First-principles data

When a C atom (in C13H17HfO; bonded to H, 2 C and Hf; one of 6 alike) of reacted Hf(MeCp)2Me(OMe) (split into C13H17HfO (on Ru) and CH3 (on Ru)) on bare Ru(0001) surface (coverage 0.63 × 10¹⁴ cm⁻²) is calculated with r2SCAN on r2SCAN+rVV10 geometries (remark: other products may be lower), the atoms-in-molecules (AIM) charge on C in the ground state is -0.16 e and the range of initial-state C 1s core-level shifts among like atoms (max − min) is 0.25 eV. When a C atom (bonded to H and 2 C; C-C 1.37 to 1.44 Å) of intact adsorbed pyrrole on surface of dried amorphous SiO2, with exposed Si atoms under strain and 1.4 free OH per square nanometre (coverage 0.69 × 10¹⁴ cm⁻²) is calculated with r2SCAN on r2SCAN+rVV10 geometries (remark: one small patch, and a learned potential made the glass; the surface is metastable, as it has a lower form), the atoms-in-molecules (AIM) charge on C in the ground state is -0.12 e. When a C atom (bonded to H and 2 N, and to 2 Mo of the surface) of intact adsorbed 1,2,4-triazole on bare Mo(110) (coverage 0.89 per nm²) is calculated with r2SCAN on r2SCAN+rVV10 geometries, the atoms-in-molecules (AIM) charge on C in the ground state is 0.33 e, the C Bader charge (core-hole state, incl. hole charge) is -0.54 e and the core-hole-induced increase in the adsorbate's Bader electron count (overestimates CT) is 0.76. When a C atom (bonded to 2 H, O and C) of intact adsorbed BuOH on a-HfO2 (6.7 OH/nm²) (coverage 0.84 × 10¹⁴ cm⁻²) is calculated with r2SCAN on r2SCAN+rVV10 geometries (remark: one small patch, and a learned potential made the glass), the atoms-in-molecules (AIM) charge on C in the ground state is 0.51 e, the C Bader charge (core-hole state, incl. hole charge) is -0.58 e and the core-hole-induced increase in the adsorbate's Bader electron count (overestimates CT) is 0.14.